Calculated properties

1. gas-phase reaction ZnMe(NHEt) → ZnMe(NH2) + C2H4: CCSD(T)//PBE0-D3(BJ) (remark: not checked against measurements) reaction enthalpy change, ΔH_rxn (298 K) 59.2 kJ mol⁻¹
2. rupture of the Si–O bond of SiH(SiH₃)₂-OH, a molecular model of silicon, by HF in aqueous medium, 3 further explicit waters, etchant at 1 mol/L, associative path: ωB97M-V/C-PCM//B3LYP-D4 (remark: this method missed its lab check; in ωB97M-V/SMD it lies below a neighboring minimum, so is no barrier from that side) G_rel of the 1st TS (Si–F formation with 2-fold H transfer, 25 °C, separated reactants as reference) 63.8 kJ mol⁻¹, Gibbs free energy ΔG at 25 °C of the second transition state, involving cleavage of the Si–O bond and 2 hydrogen transfers, referenced to infinitely separated reactants 66.9 kJ mol⁻¹